Simulation summary

According to r²SCAN, Ca2AlF8 [C2/m] (shear strain of +4.5% between the [100] and [010] directions) has a density of states N(E) averaged over approximately E_F ± 0.4 eV of 1.057 states/eV per atom, a total energy per atom referenced to zero strain of 1.279 meV per atom and a shear stress of 0.719 GPa. At the PBEsol level, W8AlGa3 [Immm] (remark: doubtful: the average over energy may be far from the value at the Fermi level itself, and can even change the other way) shows a density of states N(E) averaged over approximately E_F ± 0.4 eV of 0.647 states/eV per atom. At the SOGGA level, Ga4Al2N4SbP [Cm] shows a density of states N(E) averaged over approximately E_F ± 0.4 eV of 0.168 states/eV per atom. According to HSEsol, Ti3FeRh2 [P4/mmm] has a density of states N(E) averaged over approximately E_F ± 0.4 eV of 0.412 states/eV per atom. According to r2SCAN+SOC, Ba4ZnCd [Cmmm] has a density of states N(E) averaged over approximately E_F ± 0.4 eV of 0.957 states/eV per atom. At the r²SCAN level, Cs2ZnCl3F2 [Amm2] shows a density of states N(E) averaged over approximately E_F ± 0.4 eV of 1.107 states/eV per atom and a highest Gamma-point phonon wavenumber of the calculated cell of 406.3 cm-1. At the optB86b-vdW level, Pd10ZnAg [C2/m] shows a density of states N(E) averaged over approximately E_F ± 0.4 eV of 1.281 states/eV per atom. According to r²SCAN, TaVPt2 [Fmmm] has a density of states N(E) averaged over approximately E_F ± 0.4 eV of 0.675 states/eV per atom and a highest Gamma-point phonon wavenumber of the calculated cell of 256.4 cm-1. At the HSE06 level, Sc3Ni2Zn [P4/mmm] shows a density of states N(E) averaged over approximately E_F ± 0.4 eV of 0.507 states/eV per atom and a highest Gamma-point phonon wavenumber of the calculated cell of 263.9 cm-1. At the MS-B86bl level, Zr4Ta3TiGe4 [I-42m] shows a density of states N(E) averaged over approximately E_F ± 0.4 eV of 0.518 states/eV per atom. At the HSE12 level, W2InGaO8 [Imm2] (at 1.5 GPa) shows a density of states N(E) averaged over approximately E_F ± 0.4 eV of 0.206 states/eV per atom. At the rev-vdW-DF2 level, Pd9InSb2 [P-3m1] (shear strain of +6.75% between the [0001] and [1-100] directions) shows a density of states N(E) averaged over approximately E_F ± 0.4 eV of 0.406 states/eV per atom, a total energy per atom referenced to zero strain of 10.40 meV per atom and a shear stress of 2.844 GPa.